Simulation summary

rutile polymorph of TiO2, (001) epilayer with -2% biaxial strain, sp. gr. P42/mnm
functional: r2SCAN+rVV10
remark: not checked against measurements
deformation energy vs. the unstressed lattice: 31.3 meV per formula unit
in-plane stress (σxx + σyy)/2 (tensile positive): -8.4 GPa